According to r2SCAN+rVV10, rhombohedral ordered Mg₀.₈Hg₀.₂S (R3m, rhombohedral) has a phonon-screened binding energy Eb of the lowest-energy exciton of 0.0673 eV, a radius aX of the lowest-lying exciton (lattice polarisation included) of 13.9 Å, an energy below which phonons contribute 90% of the ionic screening of 53 meV and a relative reduction in binding energy of the lowest exciton (direct or indirect) due to ionic screening of 48 %. At the r2SCAN+rVV10 level, hexagonal In₂P₂Sr (P6₃/mmc, hexagonal) shows a phonon-screened binding energy Eb of the lowest-energy exciton of 0.0041 eV, a radius aX of the lowest-lying exciton (lattice polarisation included) of 109.6 Å, a relative reduction in binding energy of the lowest exciton (direct or indirect) due to ionic screening of 56 % and an energy below which phonons contribute 90% of the ionic screening of 40 meV.